Calculated properties

Ca₃GaSb₃ (Cmce, #64)
functional: r2SCAN+rVV10
VB1–VB2 splitting: 0.00 eV

Ba₆ThO₈ (Fm3̄m, #225)
functional: DFT (r2SCAN)
VB1–VB2 splitting: 0.00 eV

NaPb₂ICl₄ (C2/m, #12)
functional: r2SCAN+rVV10
VB1–VB2 splitting: 0.36 eV

Er(SeO3)Cl (Pnma)
functional: DFT (r2SCAN)
VB1–VB2 splitting: 0.00 eV